First-principles data

1. Nb3O2Br2F9 (P-1, no. 2): HSE theoretical energy band gap 2.3 eV
2. Ge2Se5 (C2, no. 5): r2SCAN+rVV10 theoretical energy band gap 1.8 eV
3. BSe2 (Pnma, no. 62): HSE theoretical energy band gap 2.7 eV
4. Ca3RhBi3 (Pnma, no. 62): r²SCAN theoretical energy band gap 0.0 eV
5. Li3LaAs2 (P-3m1, no. 164): evGW0 theoretical energy band gap 0.9 eV
6. BeScON (P3m1, no. 156): HSE theoretical energy band gap 3.8 eV
7. ordered ScAs0.5P0.5 (R-3m, no. 166): HSE theoretical energy band gap 0.0 eV
8. Tl2Ti2O7 (Fd-3m): r2SCAN+U+rVV10 theoretical energy band gap 0.0 eV
9. Rh2ZrS5 (P-1, no. 2): r2SCAN+rVV10 theoretical energy band gap 0.4 eV
10. AuGa3O6 (P4/mbm, no. 127): r²SCAN theoretical energy band gap 1.1 eV
11. Cs2Mn3S4 (Ibam, no. 72): HSE theoretical energy band gap 3.5 eV
12. ScMo2N3 (Fdd2, no. 43): r²SCAN theoretical energy band gap 0.6 eV
13. Na2W4O13 (P21, no. 4): r²SCAN theoretical energy band gap 2.8 eV; vs lab value: Na2W4O13 (P-1): band gap 3.1 eV
14. CaTi2O4 (Cmcm, no. 63): r2SCAN+U theoretical energy band gap 1.3 eV
15. Cu2NiWO5 (P-1, no. 2): r2SCAN+U theoretical energy band gap 1.3 eV
16. YAu3S3 (R-3c, no. 167): r2SCAN+rVV10 theoretical energy band gap 1.9 eV